formula	case	method	remark	result
elementary step CH$_{3}$CCH$_{3}$* → CH$_{3}$CCH$_{2}$* + H* at the Ni/Si-terminated (111) surface of NiSi	-	r2SCAN+rVV10//rev-vdW-DF2	not checked against measurements	reaction energy E$_{rxn}$, non-interacting separate adsorbates -1.13 eV
an O vacancy with added 2 H near the interface of amorphous Al2O3 on amorphous InGa3Zn2O8	0.7 Å into the amorphous Al2O3 from interface 1	r²SCAN	one site in one model; shallow levels aren't counted; the passivant doesn't stay bonded at the defect; includes a wider rearrangement of the stack	q for E$_{VBM}$ ≤ E$_{F}$ ≤ E$_{CBM}$ in a-InGa$_{3}$Zn$_{2}$O$_{8}$ 4 e